Computed values

Q: What does HSE06@PBE give for the (10-10) face of Cs5RbCl6 [P-3m1] (thickness t = 8.4 Å)?
A: The computed min. direct gap is 4.729 eV.

Q: What does PET-OMat-S (machine-learned potential) give for the (001) face of Ni3Sb4 [C2/m] (thickness t = 10.4 Å)?
A: The surface energy per unit area is 0.29 J m-2.

Q: What does DFT-PBEsol give for an atomically thin sheet of Zr4S4TeSe3?
A: The valence band maximum below the vacuum level is 5.39 eV.

Task: estimate the PET-OMat-S (machine-learned potential) result for a Si substitutional on Ga (Si_Ga) (site 2 of 2) in InGa2AlO6 [R3] (substituted fraction x = 1/8).
Answer: substitutional energy -1.13 eV

Q: What does rev-vdW-DF2 give for ZrSnTe4 [P-3m1]?
A: The density of states within about 0.4 eV of the Fermi energy is 0.396 states/eV per atom.

Q: What does DFT-PBEsol give for the (11-20) face of ZrTaC2 [R-3m] (thickness t = 8.0 Å)?
A: The surface energy per unit area is 3.51 J m-2.

Task: estimate the DFT-PBEsol result for the (100) face of titanium monosilicide [Cmmm] (thickness t = 3.6 Å).
Answer: vacuum work function 3.81 eV

Task: estimate the revPBE result for the (11-20) face of GaAl2P3 [P3m1] (thickness t = 7.7 Å).
Answer: computed min. direct gap 1.555 eV

Q: What does DFT (LDA) give for an atomically thin sheet of MoTeSe?
A: The CBM depth below vacuum is 4.18 eV.

Q: What does DFT-r2SCAN give for the neutral H interstitial (H_i) in TaNb3PN3 [Pm] (simulation box of 32 atoms)?
A: The largest displacement of a host atom is 0.049 angstrom.

Task: estimate the PET-OMat-S (machine-learned potential) result for La3Ni2B2N3 [I4/mmm].
Answer: formation energy per atom -1.07 eV/atom

Q: What does r2SCAN+D3(BJ) give for TiMoWReS8 [Pmm2]?
A: The formation energy per atom is -0.97 eV/atom.